Simulation summary

r2SCAN+rVV10 predicts that SbNOF6 (space group P1, triclinic) has a density of 3.77 g/cm³, an energy above competing phases of -60 meV/atom and a cohesive energy of 3.67 eV/atom.